Crystal	Case	Functional	Remark	Formation energy per atom with respect to bulk metal [eV]
a 4-atom Co cluster on bare Si(100), with buckled dimers (p(2×2))	lowest form found, unreacted with the surface	r2SCAN+rVV10	this method missed its lab check; an atom lies within the surface; rests on an intact structure that is metastable against reacting with the surface; its magnetic state differs between methods; the flat form isn't level; the reference is hcp Co, though this method puts fcc lower	0.55